Simulation summary

When cubic H3NaNi in Pm-3m is calculated with DFT-r2SCAN, the maximum atomic magnetic moment μ_max is 0.84 Bohr magnetons, the saturation magnetisation μ_0M_s is 0.00 T and the energy of the lowest non-ferromagnetic order relative to the ferromagnetic state is -70 meV per magnetic atom.